Simulation summary

* Zn2AuSbO6 (P21/c): r2SCAN+rVV10 magnetic moment per atom 0.00 μB per atom
* Ga3SbAs2 (Cmc21): r2SCAN+rVV10 magnetic moment per atom 0.00 μB per atom
* Co8GeS8 (Fm-3m): r2SCAN magnetic moment per atom 0.00 μB per atom
* AsS₂ (P2₁): r2SCAN+rVV10 magnetic moment per atom 0.00 μB per atom
* Cu₆B₁₂O₂₅ (C2): r2SCAN+U (remark: the magnetic order is undecided) magnetic moment per atom 0.05 μB per atom
* MgAl₂TiO₆ (R-3): r2SCAN magnetic moment per atom 0.00 μB per atom
* Fe5Ni2Be6 (R-3m): PBEsol magnetic moment per atom 0.65 μB per atom
* Pt12(BF4)(PO4)(SO4)10 (P2): r2SCAN magnetic moment per atom 0.00 μB per atom
* Nb5Co3 (P4/mmm): r2SCAN magnetic moment per atom 0.58 μB per atom
* Al₂O₃ (aluminum oxide) (I4/m): r2SCAN magnetic moment per atom 0.00 μB per atom
* CuSc₂Te₂F₄ (C2/m): r2SCAN+rVV10 magnetic moment per atom 0.00 μB per atom
* RbSnAs (P6₃mc): r2SCAN magnetic moment per atom 0.00 μB per atom
* Sc₂FeCoRu₂Sb₂ (P-4m2): r2SCAN magnetic moment per atom 0.00 μB per atom
* AlRuVO₅ (P2₁/c): r2SCAN+U magnetic moment per atom 0.19 μB per atom
* PdHf₂O₆ (P4₂/mnm): r2SCAN magnetic moment per atom 0.00 μB per atom
* BaCuO₂ (barium cuprate) (Pnma): r2SCAN+U magnetic moment per atom 0.00 μB per atom
* Mn₂CuSbN (P4/mmm): r2SCAN magnetic moment per atom 0.00 μB per atom
* NiMo2O7 (Pnna): r2SCAN+U+rVV10 (remark: the magnetic order is undecided) magnetic moment per atom 0.00 μB per atom
* Nb₃CrFe₂C (Fd-3m): r2SCAN magnetic moment per atom 0.58 μB per atom
* Ca2GaZr2N5 (P3m1): r2SCAN magnetic moment per atom 0.00 μB per atom
* AgZn₂F₆ (P2₁/c): r2SCAN magnetic moment per atom 0.00 μB per atom
* Nb₄Ge₃ (Pnma): r2SCAN magnetic moment per atom 0.00 μB per atom
* MoSi2O7 (I212121): r2SCAN+rVV10 magnetic moment per atom 0.00 μB per atom
* ZnFeAuSe₃ (P2₁2₁2): r2SCAN+rVV10 magnetic moment per atom 0.00 μB per atom
* ScMgNi₅ (P1): r2SCAN (remark: the magnetic order is undecided) magnetic moment per atom 0.15 μB per atom
* PbInTe (R-3m): optB86b-vdW magnetic moment per atom 0.00 μB per atom
* HfNb2O7 (Ima2): r2SCAN+rVV10 magnetic moment per atom 0.00 μB per atom
* BiO₂ (bismuth tetroxide) (C2/c): r2SCAN magnetic moment per atom 0.00 μB per atom
* CoPdAs (P-62m): r2SCAN magnetic moment per atom 0.00 μB per atom
* LaMnAlO₄ (I4mm): r2SCAN+U magnetic moment per atom 0.00 μB per atom
* LiMn2O4 (P213): r2SCAN+U (remark: the magnetic order is undecided) magnetic moment per atom 0.29 μB per atom
* AgCu₂AsS₄ (I-4): r2SCAN+rVV10 magnetic moment per atom 0.00 μB per atom